According to r²SCAN+SOC, the (101̄0) surface plane of intermetallic Pd₂Au₃CuSn₆ in P3̄m1, #164 (3.6 Å thick film) has a work function of 4.55 eV.
At the hybrid DFT (HSE06) level, neutral interstitial oxygen (Oᵢ) in ordered Cd₀.₇₅Hg₀.₂₅Se₀.₅Te₀.₅ in Amm2, #38 (32-site supercell, all Δμ = 0 relative to the elemental phases) shows a formation energy of 0.07 eV.
According to GAM, a neutral Ni vacancy (next to 2 Mo and 10 Ni) in MoNi8 in I4/mmm (27-atom cell, Mo-rich) (remark: doubtful: it includes the strain energy of another functional's geometry) has a formation energy of 2.33 eV.
According to DFT (r2SCAN), Li₃AgF₄ (lithium silver fluoride) in Pm3̄m, #221 has an electron effective mass of 0.59 electron masses.
At the r²SCAN+D3(BJ)-ATM+SOC level, In₈PCAs₆ in Amm2, #38 (middle dopant–dopant configuration) (remark: doubtful: it includes the strain energy of another functional's geometry) shows an interaction energy of the pair (negative for attraction) of -0.050 eV.
According to r²SCAN+rVV10+SOC, gallium incorporated on the platinum sublattice (GaPt) (site 1 of 3) in intermetallic Pt₃Ni₂CuAl₉ in P3m1, #156 (1 of 9 replaced) (remark: doubtful: it includes the strain energy of another functional's geometry) has a substitution energy of 2.81 eV.
According to MACE-MPA-0 (machine-learned potential), cadmium incorporated on the silicon sublattice (CdSi) in MgSiO₃ ilmenite (1 of 8 replaced) has a substitution energy of 8.35 eV.
At the HISS level, the (110) surface plane of intermetallic SrMg₄ in I4/m, #87 (15.2 Å thick film) shows a work function of 3.73 eV.